LiSrHTe [P3m1, no. 156] was studied in DFT-PBE, where its enthalpy of formation equals -1.0 eV atom⁻¹.

Within r2SCAN+rVV10, Bi₂C₄₀(CO₃)₃ [P3, no. 143] is found to have an enthalpy of formation of -0.4 eV atom⁻¹.

Sr₄AgPSe₂ [Cmmm, no. 65] was studied in DFT-r2SCAN, where its enthalpy of formation equals -1.6 eV atom⁻¹.

Within DFT-r2SCAN, PrAuSn [P6₃mc, no. 186] is found to have an enthalpy of formation of -0.9 eV atom⁻¹.